With PBE0-D3(BJ)//ωB97X-D3(BJ), we obtain for the gas-phase dissociative ionization e⁻ + SbH(NEtMe)2 → Sb(NEtMe)2⁺ + H + 2 e⁻ (remark: not checked against measurements) a thermodynamic threshold energy at 0 K of 8.48 eV.